When CH₄ adsorbed on the CH₃-precovered Si-terminated NbSi₂(101̄2) surface (7.8 CH₃/nm²) (lateral cell area: 1.53 nm²) is calculated with rev-vdW-DF2 (remark: the surface itself rearranges; may include a further rebuilding of the surface), the C–H bond length in the adsorbate is 1.10 angstrom. When C2H6 adsorbed on Al-terminated D023-ZrAl3(110) is calculated with rev-vdW-DF2, the C–H bond length in the adsorbate is 1.10 angstrom and the adsorbate C–C bond length is 1.53 angstrom. We ran rev-vdW-DF2 on Ir(CH3C(O)CHC(CH2)O)(C2H4)2 adsorbed on Ir(100) (remark: a bond is so stretched that an adsorbate may be little more than its pieces) and found that its C–H bond length in the adsorbate is 1.21 angstrom and its length of the longest C-O bond within the adsorbed species is 1.26 angstrom.